Calculated properties

formula	space group	case	method	remark	E_surf [J/m²]
(0001) ilmenite sodium antimonate surface	R-3	-	r²SCAN+rVV10	-	0.5
(021) double perovskite NaLaMgWO6 surface	C2/m	-	r2SCAN	-	1.1
(110) K4TeO5 surface	I4	-	r2SCAN	-	0.4
(01-12) Ho4Se3 surface	R-3m	-	r²SCAN+rVV10	-	1.1
Na8Tl7PbNi8F48	P312	(01-11) surface	r2SCAN	may be polar	0.5
(011) Hf2SnSb3 surface	Pmn21	-	r²SCAN+rVV10	-	1.1
(10-14) Ti2CN surface	R-3m	-	r2SCAN	-	1.6
(2-1-11) ordered CsSe0.5S0.5 surface	P31m	-	r2SCAN	-	0.2
(112) Cu3AsTe4 surface	I-42m	-	r2SCAN	-	0.3
(301) Cs3Au2 surface	Pnma	-	r2SCAN	-	0.2
niobium triselenide (NbSe3)	P21/m	(20-1) slab	r²SCAN+rVV10	-	0.3
(011) Ba8V2ON8 surface	P-1	-	r²SCAN+rVV10	may be polar	0.9
(101) Zr4BN surface	Imma	-	r2SCAN	-	1.9
La3Te4	I-43d	(310) surface	r2SCAN	-	0.6
(11-1) Zn16SnSi16Sb31 surface	C2	-	r2SCAN	-	0.6
defect chalcopyrite CdGa2S4	I-4	(101) surface	r2SCAN	may be polar	0.6